DFT results

formula & symmetry & method & result \\
\hline
AgIn2Al & R3m & r2SCAN & mean atomic volume 21.2 Å³/atom \\
Hf$_3$SnN$_2$ & P6$_3$/mmc & r2SCAN & ε′(633 nm) -7.1; imaginary part of the dielectric constant at a wavelength of 633 nm 29 \\
Ag2ZnSiS4 & Pc & r2SCAN + spin-orbit coupling & VB spin splitting 2 meV; spin-splitting coefficient α$_{VB}$ 0.08 eV Å; spin splitting Δ$_{CB}$ 0.00 meV \\
Ba$_5$(BO$_3$)$_3$(CN) & C222$_1$ & r2SCAN & electron DOS effective mass 14 m0; effective conduction band density of states (300 K) 1.4e+21 cm⁻³; energy of the next conduction band above the lowest one 0.00 eV; hole mass 3.5 m0; density of states effective mass of holes 3.5 m0; N$_v$ at 300 K 1.7e+20 cm⁻³ \\
Al(HPO$_4$)(H$_2$PO$_4$)·H$_2$O & P2$_1$/c & r2SCAN+rVV10 shifted to the HSE06 gap & RI (long-wavelength limit) 1.56; electronic dielectric constant 2.43; refractive index at 589 nm 1.57; double refraction at long wavelengths 0.026; Δn at 589 nm 0.027; Abbe coefficient 95 \\
K$_3$La$_2$NpS$_6$ & C2/m & r2SCAN+rVV10 & 5f-projected electron count per Np site in the occupied bands 4.2; occupied Np 5f band center relative to the valence band maximum -0.25 eV; 3p-projected electron count per S site in the occupied bands 4.9; occupied S 3p band center relative to the valence band maximum -2.63 eV \\
BaYb$_2$NiO$_5$ & Immm & r2SCAN+U & magnitude of the Ni quadrupole coupling constant 50.5 MHz; highest-frequency Ni NQR line 25.2 MHz \\
BaMg$_2$Pb$_2$ & P4/nmm & r2SCAN & electric field gradient V$_{zz}$ at Ba 3.18 ×10²¹ V/m²; EFG asymmetry parameter η at the Ba site 0.00; magnitude of the Ba quadrupole coupling constant 18.2 MHz; highest-frequency Ba NQR line 9.08 MHz \\